{"compound": "NaBiHf2O6", "space_group": "R3", "system": "+1% uniaxial strain along [11-20]", "method": "DFT-r2SCAN", "average transverse strain [%]": -0.274}
{"compound": "YHBrI", "space_group": "P63mc", "system": "+2% uniaxial strain along [0001]", "method": "HSE06+D3", "average transverse strain [%]": -0.055}